DFT results

crystal  space group  system  theory  result
Na2Ca3PuS6  C2/m, #12  -  r²SCAN  energy above the convex hull 17 meV per atom; E_coh 4.51 eV per atom; crystal density 3.66 g/cc; ΔEf with SOC -2.071 eV per atom
RbNaHfF6  P-31c, #163  -  r²SCAN  computed band gap 7.96 eV
C10H14B2Cl4N2O4Pt  P-1, #2  -  r2SCAN+rVV10  avg. Bader charge (Cl) -0.53 e
Ca2NiCu  Amm2, #38  -  r²SCAN  product of resistivity and electron mean free path along the least favourable axis 36.4 ×10⁻¹⁶ Ω m²
Zr2GaAl3  R-3m, #166  -  r²SCAN  Zr 4d partial density of states at the Fermi level per eV per Zr atom 0.51; Ga 4s partial density of states at the Fermi level per eV per Ga atom 0.004; Ga 4p partial density of states at the Fermi level per eV per Ga atom 0.029; Al 3p partial density of states at the Fermi level per eV per Al atom 0.022
Y3Ag2Zn2  C2/m, #12  -  r²SCAN  reflectance (λ = 450 nm) 49 %; reflectance (λ = 550 nm) 50 %; reflectance (λ = 633 nm) 53 %; reflectance (λ = 650 nm) 53 %
Tl2NdSmS4  P2/m, #10  -  r2SCAN+rVV10  electron mass parallel to the a-axis 0.62 m0; me* along b 0.72 m0; electron effective mass perpendicular to the ab plane 6.4 m0
MgAg9In2  P4/mmm  -  r²SCAN  average Bader volume of Mg 6.2 Å³; average Bader volume of Ag 19.3 Å³; average Bader volume of In 18.4 Å³
La3Os  Pnma, #62  Os-189 Mossbauer data  r²SCAN  Os Mössbauer isomer shift with respect to the ¹⁸⁹Ir source -2.37 mm/s
Mg5Ag6Zn  Immm, #71  -  r²SCAN  hyperbolic spectral bandwidth Δ(ħω) 0.00 eV; absorptive part ε2 of the interband dielectric function averaged from 800 to 2500 nm 16
La2Rh2GeSi  P4mm, #99  -  r²SCAN  perceptual lightness L* 74; a* 0.00; CIELAB yellow-blue coordinate b* -4; C* (CIELAB color) 4
Bi3B5O12  Pnma, #62  -  r2SCAN shifted to the HSE06 gap+SOC  refractive index extrapolated to infinite wavelength 1.98; high-frequency dielectric constant 3.91; optical constant n at 589 nm 2.03; double refraction at long wavelengths 0.081; double refraction for 589 nm light 0.089; Vd 28